Computed values

Task: estimate the r²SCAN result for La2BiNF in I-4m2.
Answer: color coordinate L* 49, colour parameter a* 3, CIELAB yellow-blue coordinate b* -15 and CIE 1976 a,b chroma 16

Task: estimate the r²SCAN result for Mn1 Ta2 V3 in P6_3/mmc, #194.
Answer: color coordinate L* 83, colour parameter a* -1, CIELAB yellow-blue coordinate b* 0.00 and CIE 1976 a,b chroma 1

Q: What does r²SCAN give for CuNiCo4Se8 in F-43m?
A: The color coordinate L* is 75, the colour parameter a* is -1, the CIELAB yellow-blue coordinate b* is 4 and the CIE 1976 a,b chroma is 4.

Task: estimate the r²SCAN result for Fe1 Ga1 Ir1 Mn1 in F-43m, #216.
Answer: color coordinate L* 76, colour parameter a* 3, CIELAB yellow-blue coordinate b* -3 and CIE 1976 a,b chroma 4

Task: estimate the r²SCAN result for Ge2 Sn1 Y4 in I-42d, #122.
Answer: color coordinate L* 73, colour parameter a* -1, CIELAB yellow-blue coordinate b* 8 and CIE 1976 a,b chroma 8

Q: What does r²SCAN give for Au2 Bi2 In2 Rh1 in C2/m, #12?
A: The color coordinate L* is 84, the colour parameter a* is -1, the CIELAB yellow-blue coordinate b* is 0.00 and the CIE 1976 a,b chroma is 1.

Task: estimate the r²SCAN result for Pd2 Pt5 Zn2 in C2/m, #12.
Answer: color coordinate L* 86, colour parameter a* 1, CIELAB yellow-blue coordinate b* 4 and CIE 1976 a,b chroma 4

Task: estimate the r²SCAN result for SrCu3Se3 in R-3.
Answer: color coordinate L* 48, colour parameter a* 0.00, CIELAB yellow-blue coordinate b* -11 and CIE 1976 a,b chroma 11

Task: estimate the r²SCAN result for Ag12ZnAl3 in P4/mmm.
Answer: color coordinate L* 90, colour parameter a* -5, CIELAB yellow-blue coordinate b* 12 and CIE 1976 a,b chroma 13

Task: estimate the r²SCAN result for Ga1 In2 Mg7 in P3m1, #156.
Answer: color coordinate L* 89, colour parameter a* -2, CIELAB yellow-blue coordinate b* -2 and CIE 1976 a,b chroma 3

Task: estimate the r²SCAN result for Cu1 Ni2 Pt2 in Immm, #71.
Answer: color coordinate L* 85, colour parameter a* 2, CIELAB yellow-blue coordinate b* 3 and CIE 1976 a,b chroma 4

Task: estimate the r²SCAN result for Sr3CrN3 in P63/m.
Answer: color coordinate L* 59, colour parameter a* -5, CIELAB yellow-blue coordinate b* 5 and CIE 1976 a,b chroma 7

Q: What does r²SCAN give for Mn6 Pt1 Rh1 in P4/mmm, #123?
A: The color coordinate L* is 82, the colour parameter a* is -1, the CIELAB yellow-blue coordinate b* is 4 and the CIE 1976 a,b chroma is 4.

Q: What does r²SCAN give for V2FePtN in P4/mmm?
A: The color coordinate L* is 80, the colour parameter a* is 0.00, the CIELAB yellow-blue coordinate b* is 3 and the CIE 1976 a,b chroma is 3.

Task: estimate the r²SCAN result for Au1 Mg4 Pt2 Rh1 in R-3m, #166.
Answer: color coordinate L* 83, colour parameter a* 1, CIELAB yellow-blue coordinate b* -1 and CIE 1976 a,b chroma 1

Task: estimate the r²SCAN result for Er1 Pd1 Tl1 in P-62m, #189.
Answer: color coordinate L* 78, colour parameter a* -5, CIELAB yellow-blue coordinate b* 10 and CIE 1976 a,b chroma 11

Task: estimate the r²SCAN result for Ni3InSn5 in P6/mmm.
Answer: color coordinate L* 86, colour parameter a* 0.00, CIELAB yellow-blue coordinate b* 8 and CIE 1976 a,b chroma 8

Q: What does r²SCAN give for In1 Zn11 in I4_1/amd, #141?
A: The color coordinate L* is 93, the colour parameter a* is 0.00, the CIELAB yellow-blue coordinate b* is 0.00 and the CIE 1976 a,b chroma is 0.00.

Task: estimate the r²SCAN result for Pt2InSi2 in C2/m.
Answer: color coordinate L* 77, colour parameter a* -3, CIELAB yellow-blue coordinate b* 1 and CIE 1976 a,b chroma 3

Q: What does r²SCAN give for Cu5 Pd6 Pt1 in Cmmm, #65?
A: The color coordinate L* is 84, the colour parameter a* is 0.00, the CIELAB yellow-blue coordinate b* is 6 and the CIE 1976 a,b chroma is 6.

Task: estimate the r²SCAN result for In4 Sn1 Sr2 Zn3 in P-4m2, #115.
Answer: color coordinate L* 81, colour parameter a* 2, CIELAB yellow-blue coordinate b* -5 and CIE 1976 a,b chroma 5

Q: What does r²SCAN give for Al1 Pd4 Sc2 Y1 in R-3m, #166?
A: The color coordinate L* is 75, the colour parameter a* is 3, the CIELAB yellow-blue coordinate b* is 10 and the CIE 1976 a,b chroma is 11.

Task: estimate the r²SCAN+rVV10 result for Cu1 Sb1 Se3 Tl1 in P2_1/m, #11.
Answer: color coordinate L* 70, colour parameter a* 1, CIELAB yellow-blue coordinate b* -4 and CIE 1976 a,b chroma 4

Task: estimate the r²SCAN result for Ag1 Al3 Ca3 in C2/m, #12.
Answer: color coordinate L* 82, colour parameter a* 0.00, CIELAB yellow-blue coordinate b* 5 and CIE 1976 a,b chroma 5